CaCoF4 (I41/a, no. 88), (001) surface, 5.5 Å thick layer; r²SCAN; largest local spin magnetic moment μ_spin 2.600 Bohr magnetons
Cs2Pd2CoS4 (Fmmm); Hartree-Fock; largest local spin magnetic moment μ_spin 1.026 Bohr magnetons